r²SCAN+rVV10 gives Pt on Pb's site in rock-salt PbSe (space group Fm-3m) a nearest-neighbor Pt-Se distance (charge state +2) of 2.56 angstrom, a magnitude of the Pt displacement from its lattice site for defect charge +2 of 0.05 angstrom, a nearest-neighbor Pt-Se distance (charge state 0) of 2.54 angstrom and a magnitude of the Pt displacement from its lattice site for defect charge 0 of 0.01 angstrom.